Calculated properties

| Formula | Space group | Case | Functional | Remark | Result |
|---|---|---|---|---|---|
| alpha-SrSiO3 | C2/c | -0.5% biaxial strain in the (010) plane | MACE-MPA-0 (machine-learned potential) | - | energy relative to the unstrained structure 0.341 meV/atom; direction-averaged in-plane stress σip (positive for tension) -0.710 GPa |
| Cu6ZnO8 | Fm-3m | -1.5% uniaxial strain along [111], other dimensions held | SevenNet-l3i5 (machine-learned potential) | - | energy relative to the unstrained structure 1.590 meV/atom; uniaxial stress σ (positive in tension) -2.725 GPa |
| L12 Cu₃Pd | Pm3̄m, no. 221 | uniaxial strain ε = -1.5% along [110] | PET-OMat-S (machine-learned potential) | - | energy relative to the unstrained structure 1.526 meV/atom; uniaxial stress σ (positive in tension) -2.611 GPa |
| As₂Ga₃In₂Sb₃ | R3m, no. 160 | under biaxial strain of +1.6% in the (0001) plane | PET-OMAD-S+D3(BJ) (machine-learned potential) | - | energy relative to the unstrained structure 4.528 meV/atom; direction-averaged in-plane stress σip (positive for tension) 1.619 GPa |
| bismuth-I | - | [11̄00], [112̄0] shear strain component = +2.25% | MACE-MPA-0 (machine-learned potential) | - | energy relative to the unstrained structure 0.777 meV/atom; shear component of the stress tensor 0.305 GPa |
| AsGa₂In₂P₃ | Pm, no. 6 | (001) plane strained biaxially by +1.5%, remaining dimensions unchanged | optB88-vdW | - | energy relative to the unstrained structure 4.882 meV/atom; direction-averaged in-plane stress σip (positive for tension) 1.998 GPa |
| strontium hexaboride | Pm3̄m, no. 221 | uniaxial strain ε = -2.25% along [110] | r2SCAN+D3(BJ) | - | energy relative to the unstrained structure 4.177 meV/atom; uniaxial stress σ (positive in tension) -5.594 GPa |
| Sb₄Te₃ | R3̄m, no. 166 | uniaxial strain ε = -3% along [112̄0] | DFT (LDA) | doubtful: it relaxed to a cell whose proportions differ from the given one's by over 8% | energy relative to the unstrained structure 4.918 meV/atom; uniaxial stress σ (positive in tension) -1.611 GPa |
| In₃Pd₂ | P3̄m1, no. 164 | under biaxial strain of +2.4% in the (0001) plane | DFT-PBEsol | doubtful | energy relative to the unstrained structure 12.46 meV/atom |
| Al₅As₈Ga₃ | Cm, no. 8 | uniaxial strain ε = +2.25% along [001] | DFT-PBEsol | - | energy relative to the unstrained structure 3.782 meV/atom; uniaxial stress σ (positive in tension) 2.398 GPa |
| Ge₇Si | Cm, no. 8 | ε = +2.25% along [100], all other strain components zero | DFT (r2SCAN) | - | energy relative to the unstrained structure 5.477 meV/atom; uniaxial stress σ (positive in tension) 3.671 GPa |
| stannite-type Cu₂HgSnTe₄ | - | (100) plane strained biaxially by +3%, remaining dimensions unchanged | DFT (r2SCAN) | - | energy relative to the unstrained structure 16.16 meV/atom; direction-averaged in-plane stress σip (positive for tension) 2.756 GPa |